Computed values

When In3Ga3S2Se4 [Cm] (-3% strain applied along the [100] axis) is calculated with LDA, the total energy per atom referenced to zero strain is 2.596 meV per atom and the uniaxial stress (+ tensile, − compressive) is -1.190 GPa.

We ran PBEsol on the lithium aluminum gallium oxide Li4AlGa3O8 [P1] ((001) in-plane biaxial strain of +1.2%) and found that its total energy per atom referenced to zero strain is 1.357 meV per atom and its mean in-plane stress σ_∥ (positive = tensile) is 2.006 GPa.

When ordered CdSe0.5Te0.5 [R3m] (biaxially strained by +2% in the (0001) plane, cell otherwise fixed) is calculated with PET-OMAD-S (machine-learned potential), the total energy per atom referenced to zero strain is 7.586 meV per atom and the mean in-plane stress σ_∥ (positive = tensile) is 1.877 GPa.

When the barium calcium niobium oxide BaCaNb2O6 [P4/mmm] (+0.75% strain applied along the [100] axis) is calculated with r2SCAN, the total energy per atom referenced to zero strain is 0.609 meV per atom and the uniaxial stress (+ tensile, − compressive) is 2.050 GPa.